[r²SCAN] rhombohedral Co₁₅Ga₂Pr₂ [No. 166]: field gradient Vzz (Ga) = 1.63 ×10²¹ V/m², field gradient's asymmetry (Ga) = 0.00, quadrupole coupling size (Ga) = 6.75 MHz, highest NQR line (Ga) = 3.37 MHz
[r²SCAN] monoclinic Ca₃Si₂Zn₄ [No. 12]: unscreened plasma energy of free electrons = 3.85 eV, least unscreened plasma energy over polarisations = 3.16 eV, lowest plasmon = 13.02 eV, plasmonic quality −ε1/ε2 at 633 nm = 0.27, sunlight absorbed by an opaque piece = 45 %, daylight through a 10 nm film = 29 %
[r²SCAN] monoclinic Ge₂Pt₃Sc [No. 12]: states at the Fermi level = 0.37 per eV per atom
[r²SCAN] V2Ir3Ga [P4/mmm]: resistivity times mean free path along worst axis = 15.2 ×10⁻¹⁶ Ω m²
[r²SCAN] cubic Al₇Pd₃ [No. 229]: unscreened plasma energy of free electrons = 4.63 eV, lowest plasmon = 16.68 eV, sunlight absorbed by an opaque piece = 38 %, daylight through a 10 nm film = 19 %, mean interband ε2 from 800 to 2500 nm = 36
[r²SCAN] tetragonal Co₂EuP₂ [No. 139]: formation energy = -0.91 eV per atom
[r²SCAN] PbFCl-type ClOPm: field gradient Vzz (O) = 0.15 ×10²¹ V/m², field gradient's asymmetry (O) = 0.00, quadrupole coupling size (O) = 0.093 MHz, highest NQR line (O) = 0.028 MHz, field gradient Vzz (Cl) = -0.37 ×10²¹ V/m², field gradient's asymmetry (Cl) = 0.00
[r²SCAN] trigonal Ba₃Ge₆N₂O₁₂ [No. 147]: mean Bader charge (Ba) = 1.68 e, mean Bader charge (Ge) = 2.37 e, mean Bader charge (O) = -1.32 e, mean Bader charge (N) = -1.69 e